a-SiO2 with a surface OH coverage of 4.1 per nm², reaction PH3 → PH2* + H* (with the H going to the surface's O, opening one of the surface's Si-O bonds), cell footprint 1.45 nm², gas pressure set to 10 Pa
functional: transition-state theory on r²SCAN+rVV10
remark: this method missed its lab check on sticking probabilities; one patch of a glass that a learned potential made; the slab has a lower form
Arrhenius activation energy Ea with the adsorbed state as initial state, T = 250 °C: 2.33 eV
log10 of the attempt frequency for reaction from the adsorbed state in s⁻¹ at 250 °C: 11.8
log10[k(250 °C)/s⁻¹] for the adsorbed precursor state reacting: -10.6
log10(k_−1/s⁻¹) for the reverse step at 250 °C: 1.5
log10 of the gross forward rate per site in s⁻¹ at 250 °C, not corrected for the reverse reaction: -17.3